Computed values

Within PBEsol, SnB2Se4 (space group I422) is found to have a lowest Γ-point phonon frequency excluding acoustic modes (imaginary reported as negative) of 17.06 cm-1, an isotropic average of the lattice thermal conductivity tensor at room temperature of 1.966 W m-1 K-1, a c-axis κ$_{lat}$ at room temperature of 4.420 W m-1 K-1 and a direction-averaged lattice contribution to the thermal conductivity at room temperature with every element isotopically pure of 2.123 W m-1 K-1.
Within r²SCAN, delafossite copper aluminum oxide (space group R$\bar{3}$m, rhombohedral) ((10$\bar{1}$0) biaxial strain, ε$_∥$ = +3%, ε$_⊥$ = 0) is found to have an E$_{strain}$ of 27.89 meV per atom and an avg. in-plane stress (+ = tension) of 13.94 GPa.
Mo$_4$Ta$_2$C$_3$N$_3$ (space group P3m1, trigonal) was studied in r²SCAN, where its average volume per atom equals 10.3 Å³/atom.
In$_5$P$_2$As$_3$ (space group I$\bar{4}$m2, tetragonal) was studied in GFN1-xTB (tight binding) (remark: without LO-TO splitting), where its highest phonon wavenumber at q = 0 (without LO–TO splitting) equals 340 cm-1.